Simulation summary

| Crystal | Symmetry | System | Theory | Remark | Result | measured |
|---|---|---|---|---|---|---|
| dimagnesium silicate | Cmc2₁ | substitutional palladium on the silicon site, 16.7% Pd substitution | r²SCAN | doubtful | computed largest eigenvalue gap in the neighborhood of the Fermi level 2.665 eV | undoped Mg2SiO4 (forsterite, Pnma): band gap 8.7 eV (300 K, normal-incidence specular reflectance) |
| RuSr₃C₄ | C2/m | - | r²SCAN+SOC | doubtful: it includes the strain energy of another functional's geometry | E_form -0.16 eV/atom | - |
| Hf2TaS5Te | P3m1 | P substituting for S (site 4 of 5), 1 in 20 | r²SCAN | doubtful: it includes the strain energy of another functional's geometry | substitution energy 2.61 eV | - |
| Zr₂N₂O(100) surface | I4/mmm | d_slab = 8.0 Å | r²SCAN+rVV10 | - | CBM depth below vacuum 2.30 eV | - |
| RbTlI2 | R-3m | (10-10) surface, 7.2 Å film | GGA-PBEsol | - | surface energy 0.19 J m⁻² | - |
| HgK₂Te₂(010) surface | C2/m | d_slab = 10.6 Å | HISS | doubtful: it includes the strain energy of another functional's geometry | surface energy 0.11 J m⁻² | - |
| CuWTi₂ | P4/mmm | - | BEEF-vdW | - | density of states within about 0.4 eV of the Fermi energy 1.012 states/eV per atom | - |
| Ta₂MgS₄ | Pnnm | - | HSE06 | - | computed electronic band gap 0.93 eV | - |